Calculated properties

Calculations on ordered InSe0.75S0.25 [P3m1] (P3m1-type order, 0% pairs of dissimilar atoms) with optB88-vdW (remark: doubtful: it includes the strain energy of another functional's geometry) yield a total energy minus that of the P3m1 configuration in which 17% of pairs are unlike of -0.290 meV per atom.
With GFN1-xTB (tight binding), we obtain for CuPt-ordered Ga2PAs [R3m] a total energy minus that of the P3m1 configuration in which 17% of pairs are unlike of -6.092 meV per atom.
Calculations on GaAl2N3 [P3m1] (P3m1 order with 33% unlike pairs) with PBE+D3(BJ) (remark: doubtful: it includes the strain energy of another functional's geometry) yield a total energy minus that of the P3m1 configuration in which 17% of pairs are unlike of 0.894 meV per atom.